Calculated properties

Task: estimate the DFT (r2SCAN) result for O vacancy in amorphous In–Zn–O with a cation ratio In:Zn of 5:1 (Fermi level at the conduction band edge, relative to ½O₂) (remark: a learned potential made the glass; not checked against measurements).
Answer: standard deviation of the site-dependent formation energy for the charge state q = +2 0.55 eV

Q: What does rev-vdW-DF2 on r2SCAN+rVV10 geometries give for one Cr atom on defective free-standing monolayer 1H-MoS₂ (a single V_S in the upper face) under 4% biaxial tension (remark: the same calculation in r2SCAN+rVV10 missed its lab check; the top is a crossing of two electronic states)?
A: The penetration transition-state energy vs. free atom is -0.91 eV and the E_TS for penetration vs. adatom on the pristine sheet is 0.88 eV.

Task: estimate the r2SCAN+rVV10 result for monoclinic P21/c Hf₀.₅Zr₀.₅O₂ with 18.8% cation-site Ho doping and 4.69% of O sites vacant for charge compensation (relaxed lattice parameters and positions (zero stress), one Hf₁₃Zr₁₃Ho₆O₆₁ SQS, no configurational averaging).
Answer: density (ρ) 7.972 g/cc and effective polar phonon frequency ω_eff 335 cm-1

Task: estimate the r2SCAN on HSE06 geometries result for Zn on Al's site in wurtzite AlN (space group P63mc) (charge +1, spin 1, about Cs symmetry, nucleus: N with 3 Al at 1.91 Å and 1 Zn at 2.15 Å, with the most spin, mean of 2 alike) (remark: in a test radical the isotropic part was over 25% off the all-electron value).
Answer: isotropic hyperfine parameter A_iso of ¹⁴N 14.0 MHz and axial part b of the ¹⁴N hyperfine interaction (A∥ = a_iso + 2b) 11.2 MHz

Task: estimate the PBE0-D3(BJ)/SMD//B3LYP-D4 result for the SiH(GeH₃)₂-H cluster modelling SiGe, with its Si-H bond oxidized by H₂O₂ + NH₃ in aqueous solution (3 extra waters included explicitly, relative to the preassociated etchant at 1 M, multistep oxidation path) (remark: this method missed its lab check).
Answer: Gibbs free energy of the reactant complex relative to the separated reactants at 25 °C 24.9 kJ/mol, Gibbs free energy difference ΔG at 25 °C of transition state 1 (Si-O formation accompanied by H transfer) with respect to the sum of the isolated reactants 60.7 kJ/mol, ΔG_IM relative to the sum of the isolated reactants (adduct intermediate, T = 25 °C) 51.5 kJ/mol, Gibbs free energy of TS2 (H–O bond formation, Si–H and O–O bond cleavage) relative to the separated reactants at 25 °C 100.4 kJ/mol and ΔG of the product complex vs. separated reactants (25 °C) -386.1 kJ/mol

Task: estimate the DD-r2SCAN result for a pair made of a Sb vacancy and Ga on the Sb site in zinc-blende GaSb (most stable geometry for each charge state) (remark: not checked against measurements).
Answer: lowest eigenvalue of the elastic dipole tensor in charge state -1, with the Fermi level at the VBM (positive for lattice expansion) -15.6 eV, middle principal elastic dipole moment at charge -1, Fermi level at VBM (sign convention: positive expands the crystal) -5.4 eV and most positive principal value of the elastic dipole tensor for charge state -1, Fermi level pinned at the VBM (positive for an expansive defect) -3.6 eV

Task: estimate the PBEsol (partly with r2SCAN force constants) + T-matrix and Boltzmann transport result for B on Ga's site in ZnInGaO4 (space group R3m) (ordered model, charge +2, B relaxed off the site, no free-carrier scattering, 1e20 defects/cm³) (remark: the same calculation in r2SCAN missed its lab check on dopants that give free carriers; the real, disordered material conducts heat much less well).
Answer: mean rate of pure mass-difference scattering of phonons by defects at 1.5 THz 0.37 ns⁻¹

Task: estimate the LC-ωPBE-D3(BJ)/SMD//B3LYP-D4 result for wet-chemical oxidation of the Ge–Ge bond in the germanium model Ge(GeH₃)₃-GeH₃ with aqueous H₂O₂ as the oxidant (3 additional explicit water molecules, 1 M etchant, single-step oxidation) (remark: this method missed its lab check; ωB97M-V's barriers for Ge and SiGe are far above those from measured etch rates).
Answer: log10 of the pseudo-first-order Eyring rate constant per bond in s⁻¹ at 25 °C and 1 mol/L etchant -21.6

Q: What does DFT (r2SCAN) give for W diffusion along the coincidence interface of Mo(110) with Si-terminated 3C-SiC(111) (domain-matched at 6:5 surface unit cells, 19.5° twist, SiC carrying strains of 2.3% and 0.2%) (remark: this method missed its lab check; an idealized interface; may depend on the cell's width)?
A: The [-111] diffusion activation energy, migration plus any defect formation is 3.38 eV, the [1-12] diffusion activation energy, migration plus any defect formation is 3.60 eV, the activation energy in the easiest direction minus the bulk value is -1.33 eV and the Q_gb,min − Q_bulk + E_seg is -1.32 eV.

Task: estimate the rev-vdW-DF2//r2SCAN+rVV10 result for the ligand transfer F* + Ga(CH3)3 → CH3* + GaF(CH3)2, which hands CH3 to a top Hf atom (originally bonded to 6 F) on HfF₄ (100) surface (cell area 1.52 nm²) (remark: r2SCAN+rVV10 missed its lab check on barriers; a lower path may exist; a more strongly bound state lies off this path).
Answer: effective activation energy E_a,eff (largest uphill climb from any state to a later one, desorption included) 1.71 eV

Task: estimate the r2SCAN+rVV10 result for the reaction Ga(CH3)3(g) → Ga(CH3)2* + CH3* (dissociative adsorption; Ga(CH3)2 goes to the N atom and CH3 to the Ga atom) at two bonded surface atoms (bare Ga and bare N) on clean GaN(10-10), with one Mg atom in the nearest like top site that isn't bonded to the site (1.32 nm² cell).
Answer: Bader charge on the reacting N atom in the transition state -1.66 e and Bader charge on the reacting C atom in the transition state -0.47 e

Q: What does harmonic transition-state theory on RPBE//rev-vdW-DF2 give for Mo(NH₂)I₄* → Mo(NH₂)I₃* + I* on the Mo/N-terminated β-Mo₂N(001) surface (remark: the program warned about an electronic state; close to its periodic image, so may depend on the cell's size; no saddle, as the path falls straight to the products)?
A: The log10 of the reverse rate constant in s⁻¹ at 300 °C, per site at unit coverages is 4.0.

Q: What does DD-RSH-CAM give for a K-for-Al substitution in Y₃Al₅O₁₂ garnet (Wyckoff 16a site, 6-fold coordinated by O, mean neighbour distance 1.92 Å) (remark: a lower state may be missing)?
A: The emission FWHM at room temperature for electron capture in charge state -1 is 0.79 eV.

Task: estimate the DFT (r2SCAN) result for As at the Ga site near the GaAs(110) interface with HfO₂ on top (7.1 Å into GaAs from interface 2, lower (110) face of GaAs against HfO₂, site bonded to 4 As) (remark: one site in one model; one charge is only metastable; the same calculation in HSE06 missed its lab check).
Answer: defect transition level (0/-1) above E_V of GaAs 1.34 eV, defect transition level (0/-2) above E_V of GaAs 1.25 eV and defect transition level (-1/-2) above E_V of GaAs 1.16 eV

Task: estimate the r2SCAN+rVV10 result for the etch step (*O)SiF2(CH3) + HF(g) → *OH + SiF3(CH3)(g) (HF breaking the last Si-O back bond) on hydroxylated α-cristobalite SiO₂(101) (4.9 OH/nm², single silanols) (in-plane cell area of 1.63 nm²) (remark: this method missed its lab check on barriers).
Answer: intrinsic activation barrier (referenced to the adsorbed reactants) 1.18 eV, relative TS energy (separated reactants = 0) 0.57 eV and reverse barrier from the adsorbed products 1.01 eV

Q: What does PBEsol at r2SCAN's lattice give for a pair made of interstitial O and a Ga-for-Si substitution in zinc-blende SiGe (an ordered alloy, charge -1, Cs symmetry, local vibrational mode: the 3rd highest of 3, in a phonon gap) (remark: its lab check passed, but had no case like this)?
A: The harmonic vibrational frequency (64-site supercell, single k-point) is 245 cm-1.

Q: What does rev-vdW-DF2//r2SCAN+rVV10 give for the reaction O-H* + SiH4 → O-SiH3* + H2 (first ligand exchange) on hydroxylated m-HfO₂(-111) (2.3 terminal OH nm⁻², 2.3 bridging OH nm⁻²) (simulation cell of area 1.31 nm²) (remark: r2SCAN+rVV10 missed its lab check on barriers; the saddle may be that of another motion)?
A: The transition-state energy above the adsorbed reactants is 0.48 eV, the relative energy of the TS (separated reactants = 0) is 0.25 eV, the reverse barrier from the adsorbed products is 1.29 eV and the maximum rise in energy from any state to a later one on the full reaction and desorption profile is 0.48 eV.

Q: What does LC-ωPBE-D3(BJ)/SMD//B3LYP-D4 give for the aqueous cleavage of the Si-Si bond of SiH₂-SiH₂ in the ring SiH₂(SiH₂)₅ (a cluster model of amorphous silicon) by F⁻ (extra explicit waters: 3, etchant: 1 M, mechanism: associative) (remark: this method missed its lab check)?
A: The Gibbs free energy of the reactant complex relative to the separated reactants at 25 °C is 31.1 kJ/mol, the ΔG_TS1 relative to the sum of the isolated reactants (Si–F bond making, T = 25 °C) is 65.1 kJ/mol, the free-energy difference at 25 °C (first intermediate, an adduct, minus separated reactants) is 62.8 kJ/mol, the G_rel of intermediate 2 after bond scission and attachment of a new group to the center (25 °C, reference: separated reactants) is 112.5 kJ/mol, the relative Gibbs energy of IM3 at 25 °C (bond broken, new group bound to the center, separated reactants = 0) is 108.4 kJ/mol and the free energy of the H-transfer transition state TS4 relative to the isolated reactants at 25 °C is 113.9 kJ/mol.

Task: estimate the HSE06 ΔSCF on r2SCAN+rVV10 geometries result for an N atom (in C8H25HfN4; bonded to H, 2 C and Hf; donating an H bond to O) of reacted Hf(NMe2)4 (turned into C8H25HfN4 (with H from the slab, on In and O)) on hydroxylated bixbyite In2O3(111), with 3.4 bridging OH per nm² (coverage 0.56 per nm²) (remark: not checked against measurements; other products may be lower).
Answer: ΔE_B(N 1s) vs. N bonded to 2 C and 1 Hf in Hf(NMe2)4(g) 0.56 eV

Q: What does r2SCAN ΔSCF on r2SCAN+rVV10 geometries give for an F atom (bonded to Mo; F-Mo 1.86 Å) of intact adsorbed MoF6 on bare β-Ga₂O₃ (010) surface (adsorption density 0.73 nm⁻²) (remark: not checked against measurements; the surface is metastable, as it has a lower form; partly dissociated, with a bond stretched by over 18%; at best metastable, as a reacted form is lower; a bond of the surface opens)?
A: The initial-state contribution to the F 1s core-level shift relative to F bonded to Mo in gas-phase MoF₆ is -1.91 eV.

Task: estimate the PBE0-D3(BJ) on r2SCAN+rVV10 geometries result for the reaction La-O + CH3OH → La-OCH3 + H-O of one molecule with one La-O bond in amorphous La2Si2O7 (mean over 2 typical bonds) (remark: barely checked against measurements; a learned potential made the glass; probably about 0.2 eV too low, to judge by coupled cluster on molecules; the search is unsure in glasses with a metal; the molecule may have easier ways to react).
Answer: E(TS) − E(free molecule) − E(empty glass) 1.70 eV

Q: What does DFT (r2SCAN) give for the nearest metal to an H on metal at interstitial H (charge -1) in amorphous InZnO_x (In/Zn = 1/3) (remark: such values missed their lab check; a learned potential made the glass; some sites may ionize in a larger cell; some sites aren't minima in HSE06; some sites include a lasting rearrangement of the glass; most sites probably have a lower form)?
A: The absolute ⁶⁷Zn C_Q (mean of 26 sites where that metal is Zn) is 17.3 MHz, the minimum magnitude of the ⁶⁷Zn quadrupolar coupling constant C_Q over 26 sites where that atom is Zn is 7.0 MHz, the maximum magnitude of the ⁶⁷Zn quadrupolar coupling constant C_Q over 26 sites where that atom is Zn is 44.1 MHz, the standard deviation (1σ) of the magnitude of the ⁶⁷Zn quadrupolar coupling constant C_Q over 26 Zn sites is 7.5 MHz, the mean ⁶⁷Zn abs(C_Q), 20 sites bonded to 3 O and 1 H is 18.0 MHz and the mean ⁶⁷Zn abs(C_Q), 5 sites bonded to 4 O and 1 H is 15.3 MHz.

Task: estimate the result of a mean-field microkinetic model on optB88-vdW//rev-vdW-DF2 (worse than guessing on published processes) for Ni deposited on Ni(111) by thermal ALD, precursor Ni(dmap)2, co-reactant NH₃ (doses: 10 Pa for 2 s then 100 Pa for 10 s, with 5 s purges, dmap: 1-dimethylamino-2-propoxide) (remark: this model missed its lab check; the model has no sink for the precursor's carbon, so any that stays limits growth; saturation is unsure, as dense layers rebuild the surface; self-limited growth).
Answer: net per-cycle Ni growth at 300 °C 19 atoms/nm²

Q: What does hybrid DFT (HSE06) give for Zn on Mg's site in MgO (space group Fm-3m) (charge +1, spin 1/2, about D2h symmetry, nucleus: Mg with 6 O at 2.06 to 2.23 Å, 2.23 Å from the atom with the most spin, mean of 2 alike)?
A: The ²⁵Mg quadrupolar coupling constant C_Q is 5.24 MHz, the quadrupole asymmetry parameter is 0.04, the spin-up minus spin-down electron count in the atom's Voronoi cell is 0.003 electrons, the atomic s spin population ρ_s (PAW sphere) is -0.001 electrons and the d-orbital spin population in the atom's PAW sphere is 0.001 electrons.

Q: What does harmonic transition-state theory on optB88-vdW//rev-vdW-DF2 give for SiH₃Cl(ad) → SiH₃(ad) + Cl(ad) on Co/Si-terminated CoSi(100) precovered with CO at 3.4 × 10¹⁴ cm⁻² (A = 1.17 nm²) (remark: the same calculation in rev-vdW-DF2 missed its lab check on clean surfaces' barriers; it may split as it lands; the barrier may be too high, as the path starts above the reactants' lowest state)?
A: The decadic logarithm of the forward rate coefficient in s⁻¹ at 200 °C is 7.0, the decadic logarithm of the forward rate coefficient in s⁻¹ at 300 °C is 8.0 and the decadic logarithm of the forward rate coefficient in s⁻¹ at 400 °C is 8.7.

Q: What does r2SCAN+rVV10 give for the reaction NH2(g) + H* → NH3(g) (abstraction by a radical) at a surface Si atom on H/3C-SiC(001)-2×1 (surface supercell of 1.52 nm²) (remark: an electron probably moves on adsorption; other bonds change too; the surface has already gained unpaired spins)?
A: The difference in zero-point energy between the transition state and the adsorbed state is -0.24 eV and the ΔE_ZPE of adsorption, prior to reaction is 0.27 eV.

Q: What does binary-encounter-Bethe (BEB) theory on G0W0 levels//ωB97X-D3(BJ) give for gaseous HfH2 (name: hafnium dihydride) (remark: not checked against measurements; spin-contaminated)?
A: The Maxwellian-averaged ionization rate coefficient at an electron temperature of 2 eV is 1.2e-15 m³/s, the Maxwellian-averaged ionization rate coefficient at an electron temperature of 3 eV is 5.9e-15 m³/s, the Maxwellian-averaged ionization rate coefficient at an electron temperature of 5 eV is 2.4e-14 m³/s and the Maxwellian-averaged ionization rate coefficient at an electron temperature of 10 eV is 8.2e-14 m³/s.

Q: What does DFT (r2SCAN) give for an ordered substitutional alloy with Y occupying 1/16 of the W sites in W (space group Im-3m) (uncharged W₁₅Y ordered cell, symmetry Pm-3m, pulled along [100] under uniaxial stress)?
A: The σ_true at 1% tensile strain is 3.72 GPa, the σ_true at 2.5% tensile strain is 8.93 GPa, the σ_true at 5% tensile strain is 16.4 GPa, the σ_true at 7.5% tensile strain is 21.9 GPa, the σ_true at 10% tensile strain is 25.4 GPa and the σ_true at 12.5% tensile strain is 27.6 GPa.

Task: estimate the hybrid DFT (HSE06) result for a pair made of a La-for-Hf substitution and a La-for-Hf substitution in HfSiO₄ (space group I4₁/amd) (charge -1, spin 1/2, about C2h symmetry, nucleus: O with 1 Si at 1.62 Å, 1 Hf at 2.11 Å and 1 La at 2.45 Å, 2.98 Å from the atom with the most spin, mean of 4 alike).
Answer: isotropic hyperfine parameter a for ¹⁷O -0.89 MHz, electron–nuclear dipolar coupling constant T for ¹⁷O (A∥ = A_iso + 2T) -1.99 MHz, quadrupolar coupling constant χ of oxygen-17 -3.79 MHz, quadrupole asymmetry parameter 0.05, spin-up minus spin-down electron count in the atom's Voronoi cell 0.010 electrons and PAW-sphere p spin population of the atom 0.009 electrons

Q: What does DD-PBE0 on HSE06 geometries give for a pair made of a Ti-for-Zr substitution and a C-for-O substitution in monoclinic ZrO₂ (charge +1, spin 1/2, on the O site with 3 Zr at a mean 2.09 Å, about C1 symmetry, nucleus: Zr with 6 O at 2.04 to 2.28 Å and 1 C at 2.69 Å, 2.69 Å from the atom with the most spin) (remark: not checked against measurements; this charge is never the stable one)?
A: The C_Q(⁹¹Zr) is -51.9 MHz.

Task: estimate the LAK on r2SCAN geometries result for an O atom (bonded to 4 In; 2.52 Å from the defect) at interstitial H (charge -1; as H on metal; nearest metals Ga at 1.6 Å, In at 2.1 Å, In at 2.6 Å, In at 3.2 Å and In at 3.5 Å) in amorphous InGaO_x (In/Ga = 2/1) (remark: such values missed their lab check; a learned potential made the glass; usually not the lowest form at this charge).
Answer: ¹⁷O quadrupolar coupling constant C_Q -2.28 MHz

Q: What does hybrid DFT (HSE06) give for a pair made of a Fe-for-Ga substitution and an As-for-N substitution in α-GaN (charge -1, spin 2, about C1 symmetry, nucleus: N with 4 Ga at 1.95 to 1.98 Å, 2.69 Å from the atom with the most spin)?
A: The principal component of A(¹⁴N) with the smallest absolute value is 4.12 MHz, the principal component of A(¹⁴N) with the second-largest magnitude is 4.25 MHz, the largest-magnitude principal value of the ¹⁴N hyperfine tensor is 5.59 MHz and the core-polarization contribution to the ¹⁴N isotropic hyperfine coupling constant is -0.25 MHz.